Simulation summary

NbTe₂ (R3̄m)
functional: r2SCAN+rVV10
volumetric mass density: 6.99 g cm⁻³
E_compound − E_competing phases: 38 meV/atom
E_coh per atom: 4.44 eV atom⁻¹
DOS(EF): 0.70 per eV per atom
expt.: NbTe2 (C2/m): density 7.6 g/cm³

Fe2TiO5 (C2/c)
functional: r2SCAN
formation energy: -2.3 eV atom⁻¹
expt.: Fe2TiO5 (pseudobrookite, Cmcm): formation enthalpy -1753.5 kJ/mol (298 K)

KBS2O8 (C2)
functional: r2SCAN
volume per atom: 13 Å^3/atom

Co2HfAl (Fm-3m)
functional: r2SCAN
formation energy: -0.6 eV atom⁻¹